monoclinic Mg13TeS12 (space group C2/m, monoclinic) by DFT (r2SCAN) -> mass density 2.89 g/cm^3, energy relative to the most stable decomposition products 31 meV per atom, atomization energy per atom 3.90 eV/atom
BaReF6 (space group R-3m) by DFT (r2SCAN) -> mass density 6.09 g/cm^3, energy relative to the most stable decomposition products 5 meV per atom, atomization energy per atom 4.97 eV/atom
Ba2Ge (space group Fm-3m) by DFT (r2SCAN) -> mass density 4.47 g/cm^3, energy relative to the most stable decomposition products 37 meV per atom, atomization energy per atom 3.25 eV/atom
tetragonal Ba2LaSc2O6 (space group I4/mmm, tetragonal) by DFT (r2SCAN) -> mass density 5.66 g/cm^3, energy relative to the most stable decomposition products 23 meV per atom, atomization energy per atom 6.41 eV/atom, Fermi-level density of states 0.19 per eV per atom
tetragonal BaNb4O3N2 (space group I4/mmm, tetragonal) by DFT (r2SCAN) -> mass density 7.01 g/cm^3, atomization energy per atom 6.52 eV/atom, Fermi-level density of states 0.321 per eV per atom
TiSn2O4 (space group Pbam) by r2SCAN+rVV10 -> mass density 5.50 g/cm^3, atomization energy per atom 5.58 eV/atom
orthorhombic Sr5NiCu4 (space group Cmcm, orthorhombic) by DFT (r2SCAN) -> mass density 4.49 g/cm^3, energy relative to the most stable decomposition products 53 meV per atom, atomization energy per atom 2.94 eV/atom, Fermi-level density of states 0.51 per eV per atom
tetragonal Cu3TiTe4 (space group P-42m, tetragonal) by r2SCAN+rVV10 -> mass density 6.18 g/cm^3, atomization energy per atom 3.73 eV/atom, Fermi-level density of states 0.766 per eV per atom
Mg2Zr (space group P-3m1) by DFT (r2SCAN) -> mass density 3.37 g/cm^3, energy relative to the most stable decomposition products 36 meV per atom, atomization energy per atom 3.01 eV/atom, Fermi-level density of states 0.55 per eV per atom
monoclinic Hf3SiS8 (space group C2/m, monoclinic) by r2SCAN+rVV10 -> mass density 4.99 g/cm^3, energy relative to the most stable decomposition products 40 meV per atom, atomization energy per atom 5.63 eV/atom
monoclinic Ba2Be2ThO6 (space group C2/m, monoclinic) by DFT (r2SCAN) -> mass density 6.22 g/cm^3, energy relative to the most stable decomposition products 46 meV per atom, atomization energy per atom 6.37 eV/atom
hexagonal Mn3Fe2Ge3 (space group P6_3/mcm, hexagonal) by DFT (r2SCAN) -> mass density 7.51 g/cm^3, energy relative to the most stable decomposition products 15 meV per atom, atomization energy per atom 3.98 eV/atom, Fermi-level density of states 0.44 per eV per atom
Cu3Au-type Pt3Sn by DFT (r2SCAN) -> mass density 17.92 g/cm^3, energy relative to the most stable decomposition products -48 meV per atom, atomization energy per atom 5.47 eV/atom, Fermi-level density of states 0.30 per eV per atom
cubic Ba2Pd6Si (space group Fm-3m, cubic) by DFT (r2SCAN) -> mass density 8.79 g/cm^3, atomization energy per atom 4.30 eV/atom, Fermi-level density of states 0.352 per eV per atom
SrBi2Se4 (space group R-3m) by vdW-DF-cx -> mass density 6.74 g/cm^3, energy relative to the most stable decomposition products 34 meV per atom
orthorhombic stannous selenide (space group Pnma, orthorhombic) by optB86b-vdW -> mass density 6.08 g/cm^3, energy relative to the most stable decomposition products -91 meV per atom [measured: density 6.179 g/cm³]